Computed values

| Crystal | Symmetry | System | Functional | Remark | Result |
|---|---|---|---|---|---|
| Mg2CdZn2O5 | C2 | - | HSE06 | - | computed widest band gap in the vicinity of the Fermi level 2.909 eV; computed energy gap between occupied and unoccupied states 2.909 eV |
| Ca₃Hg₂As₃P | #8 | - | PET-OMAD-S (machine-learned potential) | - | E_form -0.74 eV atom⁻¹ |
| Cu₅Al₂Si(100) surface | #139 | thickness t = 7.5 Å | r2SCAN+D4 | doubtful: the cells may differ in a second way, such as a distortion that only some of them made, so their differences needn't come from the stated change | γ_surf 1.57 J/m^2 |
| TaNiGa(10-10) surface | #189 | thickness t = 21.7 Å | HISS | doubtful: it includes the strain energy of another functional's geometry | γ_surf 3.04 J/m^2 |
| PdCu₄Sb | #216 | Pt incorporated on the Cu sublattice, substitution level 1/16 | r2SCAN | - | unit-cell parameter a 6.958 Å; average distance from the impurity site to the 6 nearest atoms 2.560 Å; relative variation of the volume per atom 1.915 % |
| Sr2Ni4AlGe3 | P-4m2 | - | LDA | - | density of states N(E) averaged over approximately EF ± 0.4 eV 0.685 states/eV per atom |
| Rb2MnBr4 | I4/mmm | Sr substituting for Rb, 1 in 8 | r2SCAN | - | energy of substitution 0.68 eV |
| WFePd₆ | #123 | neutral Pd-on-Fe antisite defect, 32 atoms/cell | r2SCAN | - | density of states N(E) averaged over approximately EF ± 0.4 eV 0.589 states/eV per atom; near-EF spin polarization -18.09 %; total magnetization of the cell 13.85 μB; maximum spin magnetic moment on a single atom 3.630 μB |